According to ωB97X-D3(BJ), the reactant complex of the gas-phase protolysis CoCl2 + HCOOH → Co(HCOO)Cl + HCl (quartet) has a hydrogen–chlorine distance for the bond that the reaction forms of 2.01 Å and a H-Cl MBO (bond formed on reaction) of 0.19.
According to ωB97X-D3(BJ), the reactant-side complex (gas-phase protolysis, RuClF(CO)₃ + HF → RuF₂(CO)₃ + HCl) (singlet) has a hydrogen–chlorine distance for the bond that the reaction forms of 3.06 Å and a H-Cl MBO (bond formed on reaction) of 0.00.
According to ωB97X-V, the transition state of the gas-phase silylation Ni(tmeda)Cl2 + SiH2Cl2 → Ni(SiHCl2)(tmeda)Cl + HCl (triplet path; tmeda: tetramethylethylenediamine) has a forming H–Cl bond length of 1.41 Å and a Mayer's bond order for the nascent hydrogen-chlorine bond of 0.64.